Computed values

Within r2SCAN+SOC, Bi substituting for Sn (BiSn) in intermetallic PtCuZn3Sn2 (space group P63/mmc) (sublattice concentration 1/12) is found to have a density of states within about 0.4 eV of the Fermi level of 0.252 states/eV per atom. La2Y2Sb3Bi (space group I4/mmm) was studied in DFT-PBEsol (remark: doubtful: the average over energy may be far from the value at the Fermi level itself, and can even change the other way), where its density of states within about 0.4 eV of the Fermi level equals 0.193 states/eV per atom. Within r2SCAN+SOC, a neutral Mg vacancy in MgZrPd (space group P31m) (27-atom cell) is found to have a density of states within about 0.4 eV of the Fermi level of 0.733 states/eV per atom. A neutral Se vacancy (site 2 of 4) in Pt5SSe4Te5 (space group P3m1) (45-atom cell) was studied in HISS, where its density of states within about 0.4 eV of the Fermi level equals 0.200 states/eV per atom.